Computed values

InP0.489As0.511 (No. 216), random alloy by HSE → calculated electronic band gap Eg with SOC included 0.82 eV, calculated bandgap bowing coefficient b 0.10 eV